Calculated properties

Ga2CdZnO5 [R3m], (2+2) SL | DFT (PBEsol) | volume 11.8 Å³/atom